Simulation summary

## AlSbTe [C2/m]
r2SCANh results
calculated minimum vertical gap between the valence and conduction bands: 1.90 eV
ρ_calc: 4.27 g/cm³
signed distance to the hull of all other phases (positive above): 20 meV per atom

## LiMo2NS3 [Pm]
HSE results
calculated minimum vertical gap between the valence and conduction bands: 2.06 eV

## K2P2S6 [Immm]
HSE results
calculated minimum vertical gap between the valence and conduction bands: 2.65 eV

## SrPb2F6 [P-62m]
HSE results
calculated minimum vertical gap between the valence and conduction bands: 4.59 eV
ρ_calc: 7.39 g/cm³
signed distance to the hull of all other phases (positive above): 38 meV per atom